Calculations on AgLa$_{3}$Se$_{7}$Sn in P6$_{3}$, no. 173 with r²SCAN+rVV10 and r²SCAN (remark: signs depend on the cell's orientation) yield a piezoelectric stress coefficient (e14) of 0.06 C/m², a piezoelectric stress coefficient (e15) of 0.17 C/m², a piezoelectric stress coefficient (e31) of 0.40 C/m² and a piezoelectric stress coefficient (e33) of -0.81 C/m².
Calculations on S$_{3}$Tb$_{2}$ in Pnma, no. 62 (T = 600 K) with r2SCAN yield a cubic forces at classical thermal displacements percent of harmonic of 22, a four phonon percent of heat carrying phonons scattering of 9 and a tunnelling percent of conductivity of 15.
With r²SCAN+U, we obtain for Al$_{2}$GaO$_{6}$V in R3, no. 146 a mean on site force constant (Ga) of 287 N/m, a mean on site force constant (Al) of 299 N/m, a mean on site force constant (V) of 354 N/m and a mean on site force constant (O) of 258 N/m.
Calculations on holes in KNaO$_{4}$S in P-3m1, no. 164 with HSE06 with spin–orbit coupling (remark: The holes are so heavy that they may hop rather than move in bands, which the calculation assumes) yield a Seebeck coefficient at 900 K (doping 1e+18 per cm³) of 895 μV/K, a Seebeck coefficient at 900 K (doping 1e+19 per cm³) of 697 μV/K, a Seebeck coefficient at 900 K (doping 1e+20 per cm³) of 498 μV/K and a Seebeck coefficient at 900 K (doping 1e+21 per cm³) of 300 μV/K.